Formula; Symmetry; Method; Result
tetragonal ThP₂S₆; P4₂/m, #84; r²SCAN+rVV10; "crystallographic density Dx 3.43 g cm⁻³; energy relative to competing phases -29 meV atom⁻¹; cohesive energy Ec 4.53 eV/atom"
monoclinic RbKGe₂Cl₆; P2₁, #4; r²SCAN+rVV10; magnetization M 0.00 Bohr magnetons per atom